formula; space group; functional; remark; mixing energy relative to HfZr2S2Se4 and HfZr2S2Te4 in the Cm structure [meV atom⁻¹]
HfZr2S2TeSe3; Cm; MACE-MPA-0 (machine-learned potential); doubtful: it includes the strain energy of another functional's geometry; 3.154